DFT results

With HSE06 on r2SCAN geometries, we obtain for an O atom (bonded to 2 Ga and 2 Zn at 1.86 to 2.21 Å) in InGaZnO4 quenched into the amorphous state at 270 K ps⁻¹ (quenched sample no. 4, free of defects) (remark: such values missed their lab check; a learned potential made the glass) a C_Q(¹⁷O) of -3.97 MHz.
With harmonic transition-state theory on r2SCAN+rVV10//rev-vdW-DF2, we obtain for the fragmentation of adsorbed CH3NCH into CH3N and CH adspecies on Al-terminated Al3Ti(110) (remark: the same calculation in rev-vdW-DF2 missed its lab check on barriers) a base-10 logarithm of the forward reaction rate constant in s⁻¹ at 200 °C of 8.3, a base-10 logarithm of the forward reaction rate constant in s⁻¹ at 300 °C of 9.2, a base-10 logarithm of the forward reaction rate constant in s⁻¹ at 400 °C of 9.8 and a log10 of the reverse reaction rate per site in s⁻¹ at unit coverages and 300 °C of -1.3.
With HSE06-D3(BJ)//r2SCAN+rVV10, we obtain for the reaction Si-H* + Mo(NMe2)4 → Si-Mo(NMe2)3* + HNMe2 (Mo(NMe2)4 = tetrakis(dimethylamido)molybdenum) on silicon (100) surface, 2×1 dimer reconstruction, with one hydrogen atom on each dimer atom (surface cell area 1.18 nm²) (remark: r2SCAN+rVV10 missed its lab check on barriers; a higher saddle may lie on the way) a transition-state energy relative to the separated reactants of -0.18 eV.
With one-shot HSE06 on r2SCAN+rVV10 orbitals and geometries, we obtain for a free-standing (100) film of 10 cation layers cut from brookite (Pbca) TiO2 (indexed on a 9.2 × 5.4 × 5.1 Å cell, bare) (remark: not checked against measurements; one-shot gaps come out too wide in this compound; the k-mesh can miss a band edge) an electron affinity from the bulk CBM, averaged over both surfaces of 4.44 eV.
With r2SCAN+rVV10, we obtain for a Cl atom (bonded to Mo, and to W of the surface; one of 2 alike) of intact adsorbed MoCl5 on uncovered (110) face of tungsten (surface coverage 0.88 nm⁻²) (remark: may be in another magnetic state; at best metastable, as a reacted form is lower) a Cl-Mo bond distance of 2.47 angstrom, an interatomic distance of the Cl-W bond (adsorbate to substrate) of 2.41 angstrom and a height above the topmost non-hydrogen atom of the adsorbate-free surface of 2.5 angstrom.
Calculations on P on Sb's site in zinc-blende GaSb [F-43m] (neutral, 1e20 defects/cm³, 300 K, relaxation-time approximation) with HSE06 (partly with r2SCAN force constants) + T-matrix and Boltzmann transport (remark: the same calculation in r2SCAN missed its lab check) yield a frequency up to which the spectral thermal conductivity integrates to 50% of κ_lat of 1.1 THz and a phonon mean free path at 50% cumulative thermal conductivity of 660 nm.
Calculations on nickel diffusion via vacancies in Al1 N2 Ti1 [I41/amd] (ordered compound, not a random alloy, X_N–V_N pair (X = migrating atom)) with optB86b-vdW on r2SCAN geometries (remark: the same calculation in r2SCAN missed its lab check) yield an activation energy for diffusion with a frozen-in vacancy concentration of 2.60 eV.
Calculations on the reaction Ru(EtCp)2 → C14H17Ru* + H* (by C-H scission; Ru(EtCp)2 = bis(ethylcyclopentadienyl)ruthenium) on clean (0001) facet of Ru (1.01 nm² supercell, gas pressure 10 Pa) with transition-state theory on rev-vdW-DF2//r2SCAN+rVV10 (remark: this method missed its lab check on sticking probabilities; a higher saddle may lie on the way; crowded by its periodic images; the adsorbed molecule has a nearly broken bond) yield an activation energy for reaction out of the adsorbed state from the Arrhenius equation at 250 °C of 0.21 eV and a log10 of the rate constant from the adsorbed state in s⁻¹ at 250 °C of 10.9.
Calculations on one N atom replacing one O atom in amorphous In-Ga oxide (In:Ga atomic ratio 2:1) (O site with Ga–O bonds of 1.85 and 2.23 Å and In–O bonds of 2.17 and 2.18 Å before substitution) with HSE06 hybrid DFT (remark: a learned potential made the glass; not checked against measurements, and a related check on crystals missed; the RPA puts such levels lower in energy; one site in one model) yield a transition level ε(1-/1+) measured down from the CBM of 0.62 eV.
Calculations on the initial uptake of tetrakis(dimethylamido)hafnium after the inhibitor butanethiol (100 Pa; a layer with a one-molecule gap in each cell wherever it stays) on TiN(111), with a full layer of NH in the places of the next N versus amorphous HfO2 with 6.7 OH per nm² (precursor at 10 Pa) with transition-state theory on rev-vdW-DF2//r2SCAN+rVV10 (no better than guessing on published processes) (remark: this method missed its lab check on sticking probabilities; first steps on ideal surfaces, not a film's selectivity; one patch of a glass that a learned potential made; the limits are for a further step that takes 1 s or no time; this approach missed its lab check on selectivity; uptake on HfO2 is rough) yield a lower limit of log10 of the uptake rate on NH-covered TiN over that on HfO2 (150 °C) of -10.4, a lower limit of log10 of the uptake rate on NH-covered TiN over that on HfO2 (250 °C) of -10.1, a upper limit of log10 of the uptake rate on NH-covered TiN over that on HfO2 (150 °C) of -9.3 and a upper limit of log10 of the uptake rate on NH-covered TiN over that on HfO2 (250 °C) of -7.4.
Calculations on the reaction Hf(NMe2)4 → HfC8H24N4(H)* (in which the surface's O-H bond parts, with what it took from the surface in brackets; Hf(NMe2)4 = tetrakis(dimethylamido)hafnium) at a full inhibitor layer of ethanol (bound by EtOH + OH* → C2H5O* + H2O; 5.9 per nm²) on a-HfO2 (6.7 OH/nm²) (surface cell area 1.19 nm²) with r2SCAN+rVV10 (remark: not checked against measurements; one patch of a glass that a learned potential made) yield a transition-state energy relative to the separated reactants of 1.40 eV, a reaction barrier from the adsorbed state of 2.24 eV and an E_TS(inhibited) − E_TS(uninhibited), each at its best site of 3.85 eV.
Calculations on the process e⁻ + Fe(CO)(NO)2 → Fe(NO)2⁻ + CO (DEA, gas phase) with PBE0-D3(BJ)//ωB97X-D3(BJ) (remark: not checked against measurements) yield a minimum energy thermochemically required for the reaction at 0 K of 0.18 eV.
Calculations on an unsupported 1.89-nm-thick nanosheet with (110) faces, made of Al1 Rh1 [Pm-3m] (9-atomic-layer film with current flowing along [001] at 300 K) with PBEsol + non-self-consistent spin-orbit coupling on rescaled r2SCAN geometries (remark: not checked against measurements) yield a ballistic conductance divided by width (G_b/W) of 13.1 G₀/nm, a G_ballistic/A of 0.536 ×10¹⁵ S/m², a ballistic conductance per area normalized to the bulk value of 1.12 and an electrical conductivity normalized to the bulk value for the same constant relaxation time of 0.903.
With DFT (PBEsol), we obtain for the 4-formula-unit SrTiO3 perovskite supercell with 1 Ce substituted for Ti (stress-free, space group P1, pseudocubic axes a ≤ b ≤ c) (remark: the same calculation in r2SCAN+rVV10 missed its lab check; the cell is polar, so this may be a frozen ferroelectric's response; omits the quantum motion that keeps real SrTiO3 non-polar) an a-axis soft-mode frequency of 104 cm^-1, a soft phonon frequency for polarization along b of 205 cm^-1, a frequency of the c-polarised soft phonon of 79 cm^-1, a fraction of the a-axis ionic permittivity due to the soft mode of 0.11, a fraction of the b-axis ionic permittivity due to the soft mode of 0.11 and a soft-mode fraction of the ionic dielectric constant along c of 0.24.
Calculations on the reaction B-O + H2O → B-OH + H-O of one molecule with one B-O bond in B- and P-doped silica glass with B:P:Si = 3:2:14 (simulated as Si28B6P4O75) (for cleavage of one typical 1.37 Å bond between the B under attack (bound to 3 O) and the departing O (bound to 1 B and 1 Si, bond angle 138°)) with r2SCAN on r2SCAN+rVV10 geometries (remark: not checked against measurements; the glass is a bond-switching model) yield a relative energy ΔE of the reactant complex (free gas + empty glass = 0) of -0.37 eV.
With r2SCAN meta-GGA, we obtain for dangling bond on a silicon atom with two Si and one O nearest neighbors, in the vicinity of the SiO2/Si(001) interface (1.2 Å into the Si from interface 1, total charge 0, reaction: Si• + H2S → Si-SH + H) (remark: one path at one site in one model; the bonds that change differ from those named; the released atom ends up bonded, not free; only H's modes are counted; not checked against measurements) a forward-barrier shift from zero-point motion with hydrogen of -0.158 eV, a forward-barrier shift from zero-point motion with deuterium of -0.112 eV, a zero-point correction to the reverse barrier with hydrogen of -0.115 eV, a ZPE correction to the reverse activation energy (D) of -0.081 eV, a ΔE_ZPE (reaction, H) of -0.043 eV and a change in reaction energy due to zero-point energy, deuterated of -0.031 eV.
Calculations on an isolated pair of neutral N and K atoms (lowest electronic state found, head-on collision, by centre-of-mass energy) with scalar-relativistic ωB97M-V (remark: not checked against measurements) yield a closest-approach distance at 1000 eV of 0.334 angstrom and a closest-approach distance at 3000 eV of 0.2022 angstrom.
With DD-PBE0 on HSE06 geometries, we obtain for nitrogen in an interstitial position in baddeleyite (ZrO2) (charge +2, spin 1/2, about C1 symmetry, nucleus: N with 2 O at 1.35 to 1.36 Å and 3 Zr at 2.41 to 2.93 Å, part of the defect and with the most spin) a ¹⁴N Fermi contact hyperfine constant of 41.1 MHz, a ¹⁴N anisotropic hyperfine constant b (A∥ = a + 2b) of 41.7 MHz, a ¹⁴N NQCC of 5.11 MHz and a local spin population from Voronoi analysis of 0.660 electrons.
Calculations on an isolated pair of neutral Ar and Ta atoms (lowest electronic state found) with scalar-relativistic r2SCAN yield an energy gap between the two lowest electronic configurations found at 3 Å of 0.16 eV, an energy gap between the two lowest electronic configurations found at 3.25 Å of 0.09 eV and an energy gap between the two lowest electronic configurations found at 3.5 Å of 0.05 eV.
With B2GP-PLYP-D3(BJ)//ωB97X-D3(BJ), we obtain for the removal of OAc from gaseous Ru(OAc)2 to leave Ru(OAc) (remark: not checked against measurements) a bond dissociation energy at 0 K of 4.49 eV.
Calculations on Te-site C in free-standing 2H-MoTe2 single layer with HSE06 hybrid DFT (remark: such sites, shapes and spins missed their lab check) yield a total spin magnetization for charge state +1 of 1 μB, a nearest-neighbour C–Mo distance in charge state +1 of 1.98 angstrom, a Bader charge of the C atom in charge state +1 of -1.05 e, a total spin magnetization for charge state 0 of 0.0 μB, a nearest-neighbour C–Mo distance in charge state 0 of 2.03 angstrom and a Bader charge of the C atom in charge state 0 of -1.02 e.
Calculations on the gas-phase reaction Ti(NMe2)3(OEt) → Ti(NMe2)3 + OEt with r2SCAN-D4//PBE0-D3(BJ) (remark: not checked against measurements) yield a bond dissociation enthalpy, ΔH_298 of 433.4 kJ mol⁻¹.
With RPBE//rev-vdW-DF2, we obtain for CHCN(ads) → CH(ads) + CN(ads) on Cu(111) (remark: not checked against measurements) a reaction energy for separately adsorbed reactants and products of 0.48 eV.
Calculations on the aqueous oxidation of the Si-Si bond of SiF-Si at a corner of a ten-atom cage cut from silicon and capped with H, as on a (111) face (a cluster model of silicon) by peracetic acid (3 further explicit waters, etchant at 1 mol/L, multistep oxidation) with ωB97M-V/SMD//B3LYP-D4 (remark: this method missed its lab check) yield a Gibbs free energy of the reactant complex relative to the separated reactants at 25 °C of 22.3 kJ mol⁻¹, a Gibbs free energy of the intermediate (adduct) relative to the separated reactants at 25 °C of 68.9 kJ mol⁻¹, a Gibbs energy at 25 °C of the second activated complex (formation of Si–O, scission of Si–Si and O–O, transfer of hydrogen) taking the separated reactants as zero of 85.5 kJ mol⁻¹ and a Gibbs free energy of the product complex relative to the separated reactants at 25 °C of -478.9 kJ mol⁻¹.